First-principles data

## tetragonal Ag2 Cu1 O4 P1 in P4/nmm
r²SCAN+rVV10 results
remark: the magnetic order is undecided
net magnetic moment: 0.01 μB/atom

## trigonal BaI2 (barium iodide) in P-3m1
r2SCAN meta-GGA results
net magnetic moment: 0.00 μB/atom

## SrMo2O4 in P-1
r2SCAN meta-GGA results
net magnetic moment: 0.00 μB/atom

## triclinic Mo2 Te4 Ti1 in P-1
r²SCAN+rVV10 results
remark: the magnetic order is undecided
net magnetic moment: 0.00 μB/atom

## monoclinic Sn2(PO4)Cl (tin(II) chloride phosphate) in P2_1
r²SCAN+rVV10 results
net magnetic moment: 0.00 μB/atom

## orthorhombic As2 Cu2 Zn1 in Cmcm
r²SCAN+rVV10 results
net magnetic moment: 0.00 μB/atom

## triclinic Y2Zr2O7 (yttrium zirconate) in P-1
r²SCANh results
net magnetic moment: 0.00 μB/atom

## monoclinic Ca1 Co1 Te4 Zn2 in Cm
r2SCAN meta-GGA results
net magnetic moment: 0.00 μB/atom

## monoclinic B3 Ca5 F1 O9 in Cm
r2SCAN meta-GGA results
net magnetic moment: 0.00 μB/atom

## hexagonal Sn1 Ta1 in P6/mmm
r2SCAN meta-GGA results
net magnetic moment: 0.00 μB/atom

## Nb2Mn in I4/mmm
r2SCAN meta-GGA results
net magnetic moment: 0.00 μB/atom

## SrWBS5 in P1
r2SCAN meta-GGA results
net magnetic moment: 0.00 μB/atom

## tetragonal Co3 Ni4 in I4/mmm
r2SCAN meta-GGA results
net magnetic moment: 1.21 μB/atom

## orthorhombic Fe4 Os1 in Fmmm
OFR2 results
remark: the magnetic order is undecided
net magnetic moment: 0.00 μB/atom

## Ni2Co3V3B9N9Cl16 in P3m1
r²SCAN+rVV10 results
remark: the magnetic order is undecided
net magnetic moment: 0.10 μB/atom

## monoclinic N10 O2 Sc10 Zr1 in C2/m
r2SCAN meta-GGA results
net magnetic moment: 0.00 μB/atom

## monoclinic Ca1 Mg6 O12 V5 in Cm
r²SCAN+U results
net magnetic moment: 0.00 μB/atom

## GdCo in I41/amd
r2SCAN meta-GGA results
net magnetic moment: 3.33 μB/atom

## orthorhombic In3 O4 in Immm
r2SCAN meta-GGA results
net magnetic moment: 0.00 μB/atom

## orthorhombic Al1 Si6 in Pmm2
r2SCAN meta-GGA results
net magnetic moment: 0.00 μB/atom

## trigonal Se4 Te1 Ti2 V1 in P3
r²SCAN+rVV10 results
remark: the magnetic order is undecided
net magnetic moment: 0.10 μB/atom

## Os2VGe in Fm-3m
r2SCAN meta-GGA results
net magnetic moment: 0.25 μB/atom

## tetragonal K2 Po4 Rb2 Zr1 in P-4
r2SCAN meta-GGA results
net magnetic moment: 0.00 μB/atom

## orthorhombic S4 Te2 in Cmc2_1
rev-vdW-DF2 results
net magnetic moment: 0.00 μB/atom